Calculations on C12H22Si2 (space group #14) with r2SCAN+rVV10 yield a distance to the next valence band of 0.03 eV.